adsorbate-free TiN(100) versus a-Si₃N₄ with coverages of 4.3 NH₂ nm⁻² and 4.3 NH nm⁻², initial uptake of tricarbonyl(trimethylenemethane)ruthenium after the inhibitor HCOOH (100 Pa; a full layer wherever it stays), precursor at 10 Pa | transition-state theory on r²SCAN+rVV10 (no better than guessing on published processes) (remark: this method missed its lab check on sticking probabilities; first steps on ideal surfaces, not a film's selectivity; one patch of a glass that a learned potential made; the limits are for a further step that takes 1 s or no time; the slab has a lower form; this approach missed its lab check on selectivity; uptake on Si3N4 is rough; uptake on TiN(100) is rough) | lower limit of log10(uptake rate on TiN(100) / uptake rate on Si₃N₄) at 150 °C -11.7 | lower limit of log10(uptake rate on TiN(100) / uptake rate on Si₃N₄) at 250 °C -9.5 | lower limit of log10(uptake rate on TiN(100) / uptake rate on Si₃N₄) at 350 °C -7.9 | upper bound of the log10 uptake-rate ratio of TiN(100) to Si₃N₄ at 150 °C -3.2 | upper bound of the log10 uptake-rate ratio of TiN(100) to Si₃N₄ at 250 °C -0.6 | upper bound of the log10 uptake-rate ratio of TiN(100) to Si₃N₄ at 350 °C -0.5